{"formula": "interstitial H near the interface of Si3N4 on the polar faces of GaN", "case": "2.5 Å into the GaN from interface 2, the N face, (000-1), of GaN against Si3N4, bonded to 1 N at charge +1, bonded to 2 Ga at charge -1, Fermi level at the VBM of GaN, against H2 molecules", "xc": "HISS", "remark": "one site in one model; not checked against measurements", "formation energy of the defect with charge q = +1 [eV]": -2.10, "formation energy of the defect with charge q = -1 [eV]": 4.88}
{"formula": "amorphous In-Ga-Zn-O (In:Ga:Zn = 1:4:1)", "case": "O atom (bonded to 3 Ga; 2.78 Å from the defect) at an O vacancy (charge 0; the missing O was bonded to 3 Ga; nearest metals Ga at 1.5 Å, Ga at 1.6 Å, Ga at 2.6 Å, Ga at 3.5 Å and Zn at 3.5 Å)", "xc": "r2SCAN meta-GGA", "remark": "not checked against measurements; a learned potential made the glass; with the core hole its sign may differ", "initial-state O 1s core-level shift (CLS) from the mean O binding energy in the defect-free film [eV]": 0.24, "ΔEB(O 1s, initial state) with respect to the same site in the defect-free cell [eV]": -0.70}
{"formula": "reaction hfac* + O* → CF₃C(O)CC(CF₃)O* + OH* on Ir(100)", "case": "hfac: hexafluoroacetylacetonate", "xc": "r2SCAN+rVV10//rev-vdW-DF2", "remark": "not checked against measurements", "energy of reaction with all species adsorbed separately [eV]": -0.38}
{"formula": "HCHO* → HCO* + H* step on Mo(110) with a PhCH3 precoverage of 1.1 nm⁻²", "case": "slab area 1.75 × 10⁻¹⁴ cm² per cell", "xc": "harmonic transition-state theory on r2SCAN+rVV10//rev-vdW-DF2", "remark": "the same calculation in rev-vdW-DF2 missed its lab check on clean surfaces' barriers; any barrier to entering the layer is left out", "log10(sr) at 300 °C, with sr the reactive sticking coefficient without blocking by the layer": 0.0}
{"formula": "rhombohedral perovskite lanthanum aluminate", "case": "Cr at the Al position, total magnetic moment 2 μB for q = +1 and 3 μB for q = 0", "xc": "r2SCAN meta-GGA", "remark": "such values missed their lab check", "full width at half maximum of the emission band at 0 K for electron capture at charge +1 [eV]": 0.53}
{"formula": "YAl₃N₄", "sg": "Cm, no. 8", "case": "Rh at the Y position, alloy with an ordered atomic arrangement", "xc": "r2SCAN meta-GGA", "remark": "this charge state isn't settled", "nearest-neighbour Rh–N distance, charge state 0 [Å]": 2.01, "distance of the Rh atom from the lattice site, charge 0 [Å]": 0.10, "nearest-neighbour Rh–N distance, charge state -2 [Å]": 2.07, "distance of the Rh atom from the lattice site, charge -2 [Å]": 0.42}
{"formula": "amorphous GaZnO_x (Ga/Zn = 1/1)", "case": "O atom (bonded to 2 Ga and 1 Zn; 2.88 Å from the defect) at an O vacancy holding one H (charge +1; as H on metal; the missing O was bonded to 1 Ga and 3 Zn; nearest metals Zn at 1.7 Å, Zn at 2.0 Å, Ga at 2.1 Å, Zn at 2.9 Å and Ga at 3.4 Å)", "xc": "LAK on r2SCAN geometries", "remark": "such values missed their lab check; a learned potential made the glass", "C_Q (e²qQ/h) of ¹⁷O [MHz]": 5.07}
{"formula": "surface reaction CHCCHCHCHC_ads → CCHCHCHC_ads + CH_ads over Pt(111)", "xc": "RPBE//rev-vdW-DF2", "remark": "not checked against measurements", "energy of reaction with all species adsorbed separately [eV]": -0.38}